Calculations on SrNiAuCd [No. 160] (+4.5% biaxial strain in the (11-20) plane) with GGA-PBEsol yield an atomic volume of 24.0 A^3/atom.
With GGA-PBEsol, we obtain for Au5Cu [P4/mmm] an atomic volume of 16.1 A^3/atom.
With GGA-PBEsol, we obtain for CrIn4 [Im-3m] an atomic volume of 23.1 A^3/atom.
With DFT-LDA, we obtain for CuScSiTe4 [No. 82] a conduction-band effective mass of 0.88 m_0.
Calculations on SrCa2S3 [P-3m1] with PET-OMAD-S (machine-learned potential) yield a B_0 of 57 GPa.
With HSE, we obtain for HgZn4Te5 [No. 160] an atomic volume of 30.2 A^3/atom.
With HISS, we obtain for BaSrZn [No. 216] a calculated VBM–CBM gap of 0.00 eV.
Calculations on PtZnSi [No. 129] with SevenNet-0 (machine-learned potential) (remark: doubtful: it relaxed to a cell whose proportions differ from the given one's by over 8%) yield an atomic volume of 17.1 A^3/atom.
With DFT-LDA, we obtain for LaCuAl2Ga [No. 107] (+1.5% biaxial strain in the (001) plane) a DOS within ~0.2 eV of E_F of 0.279 states/eV per atom, a strain-induced change in total energy of 3.197 meV atom⁻¹ and a mean in-plane stress (negative in compression) of 1.980 GPa.
With PET-OMat-S (machine-learned potential), we obtain for Na2LaBiSe4 [No. 10] a Debye characteristic temperature from elastic data of 210.5 K.
With DD-RSH-CAM, we obtain for NaLiSn2Br6 [R3] a calculated E_g^dir of 4.579 eV.
Calculations on Ba2Rh2Zn [No. 71] with GGA-PBEsol yield a formation energy per atom of -0.26 eV/atom.
With HSE, we obtain for L12 TiPd3 (+3% uniaxial strain along [111], other dimensions held) a calculated VBM–CBM gap of 0.00 eV.
With MACE-MPA-0 (machine-learned potential), we obtain for CrNi2Ag [No. 123] (at 2.5 GPa) an atomic volume of 12.8 A^3/atom.
With PET-OMat-S (machine-learned potential), we obtain for La2AgCuSi2 [P-6m2] a C44 of 40.07 GPa, a Poisson's ratio ν_H in the Hill approximation of 0.282, a longitudinal wave speed c_L in a polycrystal of 4.522 km s⁻¹, an isotropic aggregate V_S of 2.493 km s⁻¹ and a Debye characteristic temperature from elastic data of 292.4 K.
Calculations on Y2Zr2GeSi [No. 99] with SCAN yield a formation energy per atom of -0.76 eV/atom.
With PBEsol0, we obtain for KMgPCl6 [No. 149] (+2.4% biaxial strain in the (10-10) plane) a calculated E_g^dir of 4.863 eV.
With r²SCAN, we obtain for NiPtCu8 [No. 10] an atomic volume of 11.8 A^3/atom.
Calculations on BaPbWO6 [No. 149] with CHGNet 0.3.0+D3(BJ) (machine-learned potential) yield a C44 of 27.91 GPa, a Poisson's ratio ν_H in the Hill approximation of 0.333, a longitudinal wave speed c_L in a polycrystal of 4.116 km s⁻¹, an isotropic aggregate V_S of 2.058 km s⁻¹ and a Debye characteristic temperature from elastic data of 270.1 K.
With rev-vdW-DF2, we obtain for CuAuO2 [No. 166] an atomic volume of 14.4 A^3/atom.
With HSE, we obtain for CoNi2Cd3 [No. 123] a B_0 of 123 GPa.
With PET-MAD-S 1.6 (machine-learned potential), we obtain for Ga6AlBi7 [R3m] an atomic volume of 32.1 A^3/atom.
Calculations on Ga2B4As3Sb3 [No. 156] (+2% biaxial strain in the (0001) plane) with PET-OMat-S (machine-learned potential) yield a min. optical phonon freq. at Γ (imag. as negative) of 44.87 1/cm.
Calculations on Na2ScInCl6 [No. 146] with AK13 (remark: doubtful) yield a conduction-band effective mass of 5.83 m_0.